{"formula": "amorphous 67SnO2-26ZnO-7WO3 (mol%)", "xc": "r²SCAN+rVV10", "remark": "a learned potential made the glass", "cv (harmonic, 100 K) [J/(g K)]": 0.167, "cv (harmonic, 150 K) [J/(g K)]": 0.246, "cv (harmonic, 200 K) [J/(g K)]": 0.306, "cv (harmonic, 250 K) [J/(g K)]": 0.351, "cv (harmonic, 300 K) [J/(g K)]": 0.384, "cv (harmonic, 400 K) [J/(g K)]": 0.427}